hydroxylated α-cristobalite SiO<sub>2</sub>(101) (single silanols, 4.9 OH/nm²), band of the antisymmetric N-C stretch of CH3 bonded to N (2 modes per cell) at the reacting site after the step Hf-O-H* + Hf(NMe2)4 → Hf-O-Hf(NMe2)3* + HNMe2 (earlier: HfCl4 binds at O-H and loses Cl as HCl, then H2O replaces the grafted group's Cl with OH, releasing HCl (three times)), slab model with a cell area of 1.6 nm²
functional: r2SCAN+rVV10
remark: not checked against measurements; the product may have lower forms
absolute IR intensity A per cell (E-field perpendicular to the surface): 16 km/mol

otherwise H-covered Si(001)-2×1, band of the antisymmetric C-H stretch of CH3 bonded to Si (2 modes per cell) at the reacting site after the step SiH3CH3(g) → SiH3* + CH3* (at the two atoms of one dimer (bare Si and bare Si)), 2.4 nm² cell
functional: GGA-PBEsol
remark: not checked against measurements; the product may have lower forms
absolute IR intensity A per cell (E-field perpendicular to the surface): 0.0 km/mol